First-principles data

Crystal & Symmetry & Case & Functional & Cell volume per atom [Å3/atom] \\
\hline
U2Rh2Ga & P4/mbm & - & PBEsol & 19 \\
ordered TaNiAl0.5In0.5 & P-4m2 & - & PBEsol & 16 \\
Pb6S5Se & C2/m & -1.6% uniaxial strain along [100] & r2SCAN & 27 \\
B2 PdAl & - & - & LAK & 15 \\